DFT results

According to vdW-DF2, the (10-10) face of Y3ZnGa3Ge2 [No. 189] (t_film = 18.3 Å) has an electron work function of 3.42 eV.
At the MGGAC level, the (11-20) face of Mg2B [No. 164] (t_film = 9.4 Å) shows an electron work function of 3.85 eV.
At the hybrid DFT (HSE06) level, the (10-11) surface of Ti2Ta [P6/mmm] (11.3 Å film) (remark: doubtful: a label or description may not fit the structure that was computed) shows an electron work function of 4.52 eV.
According to optB86b-vdW, the (11-20) surface of KIrS2 [R-3m] (3.7 Å film) has an electron work function of 2.87 eV.
According to WC, the (11-20) face of LuLaO2 [No. 166] (t_film = 10.1 Å) has an electron work function of 2.03 eV.
According to r2SCAN+SOC, the (100) face of RuIr5 [No. 65] (t_film = 7.6 Å) has an electron work function of 5.52 eV.
According to DFT (PBEsol), a (010) slab of VMo3 (approx. thickness: 9 Å, orientation: {110} (parent cubic basis), substitution: Ta for outermost V) has an electron work function of 4.77 eV.
At the vdW-DF2 level, the (001) face of Ni6Cu5Al [No. 71] (t_film = 5.3 Å) shows an electron work function of 5.22 eV.
According to DFT (PBEsol), the (110) surface of AuSn [P4/mmm] (19.5 Å film) has an electron work function of 4.38 eV.
At the BEEF-vdW level, a (100) slab of MgPtIn (≈14-Å-thick layer) shows an electron work function of 4.13 eV.
According to hybrid DFT (HSE06), a (110) slab of Y2RuCo (ca. 7 Å thick, outermost cobalt exchanged for iron) (remark: doubtful) has an electron work function of 3.59 eV.
According to DFT (r2SCAN), the (11-20) face of Zr6AlO [No. 148] (t_film = 12.5 Å) has an electron work function of 3.60 eV.
According to hybrid DFT (HSE06), the (010) face of La3AuAg3 [No. 44] (t_film = 9.4 Å) has an electron work function of 3.21 eV.
At the r2SCAN+SOC level, the (110) face of Y4ScAu5 [No. 123] (t_film = 9.9 Å) shows an electron work function of 3.42 eV.
According to DFT (PBEsol), the (100) surface of Ta6Nb [C2/m] (15.4 Å film) has an electron work function of 4.15 eV.
At the TASK level, the (100) surface of Ni3Si [I4/mmm] (7.0 Å film) shows an electron work function of 4.34 eV.
According to HSE12s, the (101) surface of Sr4Ag [I4/m] (11.2 Å film) has an electron work function of 2.47 eV.
At the HSEsol level, the (111) face of RhNi3 [No. 221] (t_film = 8.2 Å) (remark: doubtful) shows an electron work function of 4.40 eV.
At the DFT (r2SCAN) level, the (110) face of Ta5Mo4 [No. 139] (t_film = 13.6 Å) shows an electron work function of 4.76 eV.
According to DFT (PBEsol), the (11-20) face of Mn4AuC2As [No. 187] (t_film = 7.4 Å) has an electron work function of 4.61 eV.
According to DFT (PBEsol), the (100) face of YAu2Ga2 [No. 139] (t_film = 6.0 Å) has an electron work function of 4.06 eV.
At the DFT (PBEsol) level, the (001) face of Ta4NbC4 [No. 87] (t_film = 4.4 Å) shows an electron work function of 3.54 eV.
According to r2SCAN-L, the (11-20) face of NiAs-type ScTe [No. 194] (t_film = 18.2 Å) has an electron work function of 3.37 eV.
According to DFT (r2SCAN), the (10-10) face of La4In3 [No. 148] (t_film = 8.4 Å) has an electron work function of 3.08 eV.
At the r2SCAN+SOC level, the (010) face of Ta11Nb [No. 65] (t_film = 7.0 Å) shows an electron work function of 4.89 eV.
According to r2SCAN+D3(BJ), a nanosheet of TiF [No. 166] (2 ML) has an electron work function of 4.09 eV.
According to DFT (r2SCAN), the (10-11) face of Au3In3Sn [No. 148] (t_film = 13.1 Å) has an electron work function of 4.24 eV.
At the vdW-DF-cx level, the (11-20) face of SrIr2CuGa4 [No. 166] (t_film = 10.6 Å) shows an electron work function of 3.89 eV.
At the WC level, the (100) surface of HfTi2Ga2 [P4/mbm] (7.2 Å film) shows an electron work function of 3.98 eV.
According to r2SCAN-L, the (100) face of MgAg3ZnGa [No. 11] (t_film = 14.8 Å) has an electron work function of 4.07 eV.
At the DFT (PBEsol) level, the (010) surface of CoIn2 [Fddd] (9.4 Å film) shows an electron work function of 4.19 eV.
According to r2SCAN+D3(BJ)-ATM, the (010) face of V4Pd [No. 69] (t_film = 8.5 Å) has an electron work function of 4.83 eV.